First-principles data

Ir$_{2}$Co$_{5}$ (R$\bar{3}$m, no. 166), (11$\bar{2}$0) surface, 6.5 Å film / GGA-PBEsol / magnetic moment: 1.30 μB per atom
Cu$_{2}$CdGeTe$_{4}$ (I$\bar{4}$2m, no. 121), As-for-Te substitution (As$_\text{Te}$), 1 in 16 / HSE06 / computed widest gap near the Fermi level: 0.502 eV / computed gap between filled and empty levels: 0.000 eV
rutile WO$_{2}$ / OFR2 / density of states within about 0.2 eV of the Fermi level: 0.257 states/eV per atom
ordered Hf$_{0.5}$Zr$_{0.5}$Cu$_{3}$ (R$\bar{3}$, no. 148), (11$\bar{2}$0) surface, 7.4 Å film / r²SCAN / surface energy: 1.85 J/m²
Be$_{2}$Zr (P6/mmm, no. 191), (11$\bar{2}$0) surface, 9.5 Å film / HISS / density of states within about 0.2 eV of the Fermi level: 0.695 states/eV per atom
Cs$_{4}$HF$_{2}$Br (Pmmm, no. 47) / HSE06 / computed band gap: 4.31 eV
Ta$_{2}$W$_{2}$Mo$_{3}$P$_{7}$ (P3m1, no. 156) / optB88-vdW / density of states within about 0.4 eV of the Fermi level: 0.352 states/eV per atom
TiSn$_{3}$NbS$_{10}$ (P3m1, no. 156), neutral S antisite on the Sn site (S$_\text{Sn}$) (site 1 of 3), 45-atom cell, from the pure elements / r²SCAN (remark: doubtful: it includes the strain energy of another functional's geometry) / formation energy: 3.06 eV
La2Y3SbO8I2 (I4mm) / HSE06 / density: 5.790 g/cm³ / mean distance to the nearest neighbour: 2.369 Å / lattice constant a: 5.602 Å / lattice constant c: 19.16 Å / mean distance from Y to its 4 nearest neighbours: 2.200 Å / mean distance from Sb to its 4 nearest neighbours: 2.111 Å
KRuO3 (R-3m), Ir substituting for Ru, 1 in 8 / r²SCAN-L / density of states within about 0.4 eV of the Fermi level: 0.369 states/eV per atom
SrMg$_{2}$Rh$_{2}$ (I4/mmm, no. 139) / HSE06 / elastic constant C33: 111.5 GPa / elastic constant C44: 30.05 GPa / Poisson's ratio (Hill average): 0.319
Ta$_{4}$ZnGaC$_{2}$ (P$\bar{6}$m2, no. 187), (11$\bar{2}$0) surface, 4.6 Å film / r²SCAN / work function: 3.77 eV
BaBi$_{2}$F$_{12}$ (P$\bar{1}$, no. 2) / SevenNet-l3i5+D3(BJ) (machine-learned potential) / formation energy: -2.36 eV per atom
RhPt$_{2}$Zn$_{4}$ (I4/mmm, no. 139) / MS-B86bl / density of states within about 0.4 eV of the Fermi level: 0.281 states/eV per atom
Zr$_{2}$FeIn (P4/mmm, no. 123), (110) surface, 11.1 Å film / HSE06 / magnetic moment: 0.12 μB per atom
ordered Mg$_{0.2}$Zn$_{0.8}$S$_{0.6}$Te$_{0.4}$ (R3m, no. 160), (11$\bar{2}$0) surface, 6.0 Å film / GGA-PBEsol / surface energy: 0.29 J/m²